DFT (r2SCAN) gives Ir-193 Mossbauer data on Mg12IrIn6 (R-3, rhombohedral) an Ir quadrupole splitting of -1.05 mm/s, an EFG tensor eigenvalue Vzz for Ir of -6.80 ×10²¹ V/m² and an asymmetry parameter of the electric field gradient at Ir of 0.00.

DFT (r2SCAN) gives Ir-193 Mossbauer data on CaRuIrP2 (P3221, trigonal) an Ir quadrupole splitting of 1.10 mm/s, an EFG tensor eigenvalue Vzz for Ir of 7.11 ×10²¹ V/m² and an asymmetry parameter of the electric field gradient at Ir of 0.12.

DFT (r2SCAN) gives Ir-193 Mossbauer data on IrSnAs (P21/c, monoclinic) an Ir quadrupole splitting of 0.47 mm/s, an EFG tensor eigenvalue Vzz for Ir of 2.68 ×10²¹ V/m² and an asymmetry parameter of the electric field gradient at Ir of 0.98.

r2SCAN+rVV10 gives Au-197 Mossbauer data on Cs4AuSF (I4mm, tetragonal) an Au quadrupole splitting of 0.01 mm/s, an EFG tensor eigenvalue Vzz for Au of 0.052 ×10²¹ V/m² and an asymmetry parameter of the electric field gradient at Au of 0.00.